Simulation summary

formula; case; method; remark; deformation energy of the surface [eV]; distortion energy of the adsorbate, E_dist,ads [eV]; interaction energy between the distorted adsorbate and distorted surface [eV]; nonlocal correlation contribution to the adsorption energy (dispersion) [eV]
SiMe3(NHSiMe3) adsorbed on fluorinated rutile TiO2(110), with 5.2 terminal F and 5.2 bridging F per nm²; molecularly adsorbed at 0.87 per nm²; r²SCAN+rVV10; "the gap nearly closes, so it's sensitive to the cell and method; the surface is metastable, as it has a lower form; at best metastable, as a reacted form is lower in r2SCAN+rVV10"; 0.09; 0.06; -0.88; -0.48
dicobalt hexacarbonyl tert-butylacetylene adsorbed on α-cristobalite SiO2(101) with 4.9 F per nm²; molecularly adsorbed at 0.61 per nm²; r²SCAN+rVV10; -; 0.01; 0.03; -0.77; -0.53
EtSH adsorbed on GaN(0001), with three F for every four top Ga atoms; coverage 0.95 per nm², intact; r²SCAN+rVV10; "the slab has an unscreened polarization field; a bond of the surface opens"; 1.01; 0.06; -2.98; -0.29
pyridine adsorbed on InP(100)-(2×2), ending in P dimers with one H each; molecularly adsorbed at 0.72 per nm²; r²SCAN+rVV10; -; 0.14; 0.01; -0.87; -0.35
Mo(CO)6 adsorption on OH- and H-covered Ge(100)-2×1, one OH and one H per dimer, all OH on the same side of the row; molecularly adsorbed at 0.78 per nm²; r²SCAN+rVV10; -; 0.12; 0.03; -0.75; -0.43
pyridine adsorbed on Si(111), with one F on each top Si atom; molecularly adsorbed at 0.87 per nm²; r²SCAN+rVV10; an idealized termination; 1.76; 0.04; -2.23; -0.36